Computed values

According to r2SCAN meta-GGA, CrB-type LaGa (non-spin-polarized) has a formation energy of -0.7 eV/atom.
According to r2SCAN meta-GGA, the (001) NaAu4In2 surface (space group I4/mmm) has an E_vac − EF of 4.3 eV.
According to r2SCAN+rVV10, the (023) LaLuSe3 surface (space group Cmcm) has a surface formation energy of 0.8 J/m^2.
At the r2SCAN meta-GGA level, the (11-3) HfNb6Mo2 surface (space group C2/m) shows a surface formation energy of 2.3 J/m^2.
At the r2SCAN+rVV10 level, Rb2NaInBr6 (space group Fm-3m) shows a calculated direct band gap of 2.50 eV.
According to r2SCAN meta-GGA, LaCoRuGe2 (space group I-4m2) has a modulus of elasticity in shear of 71 GPa and a modulus of elasticity of 178 GPa.
At the DFT (PBEsol) level, a nitrogen interstitial in Zr8CO3 (space group C2/m) shows an E_bind (single N interstitial) of 3.73 eV, an effective volume of one added nitrogen atom of -0.7 Å^3 and a change in total magnetic moment of the cell on adding one N atom of 0.00 μ_B.
According to r2SCAN meta-GGA, the (100) calcium metaantimonate surface (space group P42/mnm) has a surface formation energy of 1.0 J/m^2.